Within HISS, the (1 0 0) facet of YRh₂GaSi (space group P4/nmm) (4.1 Å thick layer) (remark: doubtful) is found to have a work function of 4.1 eV.

Within DFT-LDA, the (11-20) facet of Ni₃AuInBi (space group P3m1) (8.8 Å thick layer) is found to have a work function of 4.7 eV.